[HSE06] oxygen vacancy near the HfSiO4/Si(001) interface, amorphous HfSiO4 side, 7.1 Å from Si/HfSiO4 interface 1 at the upper Si(001) face, site with 2 Hf and 1 Si as bonded neighbors (remark: one site in one model; shallow levels aren't counted; a nearby site is lower; a lower state of another sort isn't counted; a lower structure may be missing): equilibrium trap charge state with EF at Ev of Si = 2 e, charge state of lowest formation energy at the Si conduction band minimum = 0.00 e
[HISS] substitutional Pt_Si near the interface of SiO2 with an Si(001) substrate, d_int = 3.6 Å (in Si, from interface #1) (remark: one site in one model; shallow levels aren't counted): equilibrium trap charge state with EF at Ev of Si = 1 e, charge state of lowest formation energy at the Si conduction band minimum = -1 e